{"formula": "Ti3MgN4", "sg": "Cmmm, No. 65", "xc": "DFT (r2SCAN)", "absolute ratio of negative- to positive-Grüneisen mode contributions to thermal expansion at room temperature, calculated with r²SCAN [%]": 0.00, "orientationally averaged coefficient of linear thermal expansion αL at room temperature from fully quasiharmonic r²SCAN calculations [×10⁻⁶ K⁻¹]": 8.3}
{"formula": "Cu5Si", "sg": "P-62m, No. 189", "case": "(10-10) surface plane", "xc": "DFT (r2SCAN)", "work function φ [eV]": 4.7}
{"formula": "OsSbSe", "sg": "P2_1/c, No. 14", "case": "temperature: 300, mass of: Se, mass: 109.0", "xc": "Boltzmann equation in r2SCAN, with Se's mass set to 109", "off-diagonal share of the phonon thermal conductivity at room temperature from r2SCAN Boltzmann transport with one atomic species assigned a different mass [%]": 0.45, "relative weight of four-phonon processes in the scattering of heat-conducting phonons at room temperature after changing the mass of one atomic species (r2SCAN Boltzmann transport) [%]": 3.2, "κ-weighted median phonon MFP at room temperature with mass substitution on one element (Boltzmann transport, r2SCAN meta-GGA) [nm]": 73.8, "κL along a at room temperature (BTE, r2SCAN, one element's mass modified) [W m-1 K-1]": 21.97, "κL along b at room temperature (r2SCAN, phonon BTE, modified mass for one element) [W m-1 K-1]": 19.97, "κL along c at room temperature (r2SCAN BTE, mass of one atomic species changed) [W m-1 K-1]": 21.67}
{"formula": "HgZn3O4", "sg": "Pmn21", "xc": "HSE06, on the structure from r2SCANh", "ε∞ (HSE06)": 4.66}